Bi₂InSbTe₆, neutral Sb-on-Te antisite defect (Sb_Te) (next to 1 Bi and 2 In) in a sheet, 20 atoms per supercell, pure elements as reference
functional: DFT-PBE
remark: doubtful
E_f: 1.19 eV

MnCoSn₂ (Fm3̄m, no. 225)
functional: LDA (VWN)
remark: not the ground state
electronic DOS in a window of about ±0.4 eV centered on the Fermi energy: 1.306 states/eV per atom
spin polarization near EF: -27.06 %
highest spin moment of any atom: 2.170 μ_B

V₂MoO₈, substitutional Hf impurity at the vanadium site (Hf_V) (site 2 of 2) in a sheet, 1 in every 6 substituted
functional: DFT-r2SCAN
remark: doubtful: it includes the strain energy of another functional's geometry
substitutional energy: -0.25 eV

Fe2AsI (P4mm), sheet, 2 layers
functional: PBE+rVV10L
remark: doubtful
work function Φ: 5.20 eV